DFT results

formula, space group, method, remark, result
AgMgGaTe₃, "Cc, No. 9", HSE06 hybrid DFT, -, theoretical E_gap 1.63 eV
SrCaMgP₂, "Cmc2₁, No. 36", HSE06 hybrid DFT, -, theoretical E_gap 2.10 eV
Pb2P2O7, P-1, HSE06 hybrid DFT, -, theoretical E_gap 4.90 eV
Nd₈P₄S₃, "C2/m, No. 12", r2SCAN+rVV10, -, volume 26.1 Å³/atom
Fe₃Rh₃Ge₂, "Pmmm, No. 47", r2SCAN meta-GGA, -, magnetization M 1.31 μB per atom
KWN₂(3 0 1), "I4̄2d, No. 122", r2SCAN+rVV10, -, workfunction 2.03 eV
In₅SnSb₃Te(1 7 0), "C222₁, No. 20", r2SCAN+rVV10, perhaps lowered by a distortion, γ_surf 0.57 J m⁻²
V₃SiC₂, "P6₃/mmc, No. 194", DFT (PBEsol), -, B0 241 GPa